Calculated properties

| crystal | system | method | remark | bond length O-As (to the surface) [Å] | shortest bond length O-Ga (to the surface) [Å] | longest bond length O-Ga (to the surface) [Å] | height above the adsorbate-free surface's top heavy atom [Å] |
|---|---|---|---|---|---|---|---|
| bare In0.5Ga0.5As(110) surface | O atom (bonded to As and 2 Ga of the surface) of reacted O3 (split into O2 (on As and Ga) and O (on As and Ga)), surface coverage 0.69 nm⁻² | r2SCAN+rVV10 | the alloy is an ordered stand-in; other products may be lower | 1.85 | 1.90 | 2.11 | -1.2 |